With DFT (PBEsol), we obtain for SrPdCd₂ (Cmcm) (r²SCAN meta-GGA geometry, axes labelled b, c, a from longest to shortest) an average Fermi velocity of 6.49 ×10⁵ m/s.
Calculations on the band of the O-H stretch of weakly hydrogen-bonded OH bonded to Si (one mode per cell) at the reacting site before the step O-H* + SiH2I2 → O-SiH2I* + HI on OH-terminated α-cristobalite SiO₂(101) with 4.9 single Si-OH groups per nm² (1.6 nm² supercell) with rev-vdW-DF2 (remark: not checked against measurements) yield an infrared band strength per cell for out-of-plane polarisation of 17 km/mol.
Calculations on a Pbcn HfO₂ (100) slab in vacuum (6 cation layers) (hkl in the 4.9 × 5.7 × 5.2 Å cell setting, 1 HF/30 Å² adsorbed on each face) with PBEsol on r2SCAN+rVV10 geometries (remark: not checked against measurements) yield a surface formation energy (mean of both faces, relative to the crystal and free HF at 0 K) of 0.6 J/m2, an energy with respect to the bulk monoclinic (P21/c) phase and isolated HF at 0 K of 318.9 meV per cation, a relative energy of the parent bulk polymorph, referenced to bulk monoclinic P21/c of 133.1 meV per cation and an average adsorption energy E_ads per HF molecule, referenced to the clean slab (negative if favourable) of -2.466 eV.
With harmonic transition-state theory on optB88-vdW//rev-vdW-DF2, we obtain for CH₂N* → CH₂* + N* on Mo(321) (remark: the same calculation in rev-vdW-DF2 missed its lab check on barriers) a log10 of the rate constant of the forward reaction in s⁻¹ at 200 °C of 6.9, a log10 of the rate constant of the forward reaction in s⁻¹ at 300 °C of 8.0, a log10 of the rate constant of the forward reaction in s⁻¹ at 400 °C of 8.8 and a log10 of the backward rate constant in site⁻¹ s⁻¹ at 300 °C and unit coverages of 4.8.
With r2SCAN-D4//ωB97X-D3(BJ), we obtain for the gas-phase ion-pair formation e⁻ + Hf(vinyl)(OMe)3 → Hf(vinyl)(OMe)2⁺ + OCH3⁻ + e⁻ (remark: not checked against measurements) a thermochemical threshold at 0 K of 9.39 eV.
With PBE0-D3(BJ)/SMD//B3LYP-D4, we obtain for aqueous Si–N bond cleavage in Si(NHSiH₃)(OH)₂-NHSiH₃ (Si3N4 cluster model) by H2O with the assistance of H₃PO₄ (3 extra explicit H2O, [etchant] = 1 M, associative pathway) (remark: this method missed its lab check; ωB97M-V's Si-N barriers are far below those from measured etch rates) a ΔG‡ at 25 °C (maximum rise in G from the reactants or any prior on- or off-path minimum) of 51.5 kJ/mol and a log10 of the Eyring rate constant per bond (s⁻¹) at 25 °C and 1 M etchant of 3.8.
With transition-state theory on r2SCAN+rVV10, we obtain for the reaction [C2H3O2]* + MoCl5 → Cl* + [C2H3O2]MoCl4* at a full inhibitor layer of acetic acid (bound by AcOH → C2H3O2* + ½ H2; 6.7 per nm²), less one molecule per cell, on Cu (111), bare (lateral cell area 1.48 nm², under 10 Pa of gas) (remark: not checked against measurements; from a constrained structure, not a true saddle; the adsorbed precursor is ionized, so this holds only at about one per cell; the product can fall back, so it assumes a further step that takes 1 s; the rate leaves out the wait in a deeper state, so may be far too fast; the top may be a constrained point on the way into the layer; with estimated vibrations) a log10 of the net turnover frequency in s⁻¹ at 250 °C, neglecting competing reactions of 4.1, a log10 of the net turnover frequency in s⁻¹ at 400 °C, neglecting competing reactions of 2.2 and a log10 of the net turnover frequency in s⁻¹ at 550 °C, neglecting competing reactions of -0.6.
Calculations on an H atom (neighbours Ga at 1.57 Å (which has 3 O); nearest O at 2.62 and 2.78 Å) at an O vacancy holding one H (charge 0; as H on metal; the missing O was bonded to 1 Ga and 2 Zn; nearest metals Ga at 1.6 Å, Zn at 2.1 Å, Zn at 2.9 Å, Zn at 3.1 Å and Zn at 3.5 Å) in Ga-Zn-O in the amorphous phase (Ga:Zn at. ratio 1:5) with LAK on r2SCAN geometries (remark: not checked against measurements; a learned potential made the glass; this form is never the stable one in HSE06) yield a ¹H isotropic hyperfine parameter a of 22.1 MHz, a ¹H hyperfine coupling tensor principal component (smallest in magnitude) of 19.6 MHz, a ¹H A-tensor principal value (middle by absolute value) of 20.6 MHz and a principal ¹H hyperfine coupling constant of greatest magnitude of 26.1 MHz.
Calculations on C-alloyed polar Pca2₁ Hf₀.₅Zr₀.₅O₂ with C on 6.25% of cation sites (zero stress, single Hf₁₅Zr₁₅C₂O₆₄ SQS, single domain, axis 1 ∥ long axis, axis 3 ∥ P (fluorite reference)) with DFT (r2SCAN) (remark: not checked against measurements) yield a C11 of 330 GPa, a C22 of 361 GPa, a C33 of 372 GPa, a C23 of 123 GPa, a C13 of 105 GPa and a C12 of 122 GPa.
With ωB97M-V//ωB97X-D3(BJ), we obtain for the gas-phase dissociation AlH(vinyl)⁻ → Al(vinyl)⁻ + H (remark: not checked against measurements) a dissociation energy at 0 K of 2.96 eV.
Calculations on a freestanding (110) thin film (t = 0.68 nm) of iridium (Fm-3m) (5 atomic layers thick, top surface covered by an ordered fluorine overlayer at 9.5 atoms nm⁻²) with RPBE on rescaled r2SCAN geometries (remark: not checked against measurements) yield a fluorine adsorption energy ΔE_ads per adatom (referenced to ½ F₂, negative if favorable, without zero-point correction) of -2.60 eV.
With optB88-vdW//rev-vdW-DF2, we obtain for BBB adsorbed on Si-terminated NbSi2(10-12) (remark: the same calculation in rev-vdW-DF2 missed its lab check; the surface itself rearranges) a ΔE_form (ref. BH₃(g) and H₂(g)) of -2.21 eV.